First-principles data

crystal; case; method; remark; result
α-cristobalite SiO2(101) surface with 4.9 single silanol groups per nm²; "O atom (in C9H24HfN3O3; bonded to O and C; accepting 2 H bonds from O) of the adsorbed product of the step O-Hf(NEtMe)3* + O3 → O-Hf(NEtMe)2(NMeCHMe-OOOH)* (earlier: Hf(NEtMe)4 binds at O-H and loses NEtMe as HNEtMe), adsorbate coverage of 0.61 per nm²"; r2SCAN on r2SCAN+rVV10 geometries; the product may have lower forms; Q_Bader of O (ground state) -0.59 e
hydroxylated m-HfO2(-111) slab with 2.3 singly coordinated and 2.3 bridge-bonded OH groups per nm² of surface; "O atom (bonded to C, and to Hf of the surface; O-C 1.27 Å, O-surface Hf 2.20 Å) of intact adsorbed CoCp(CO)2, adsorbate coverage of 0.76 per nm²"; r2SCAN on r2SCAN+rVV10 geometries; a bond of the surface opens; "Q_Bader of O (ground state) -1.28 e; Q_Bader of O (final state, incl. core-hole charge) -0.76 e; gain in QTAIM electron population of the adsorbate due to the core hole (exaggerates the charge transfer) 0.28"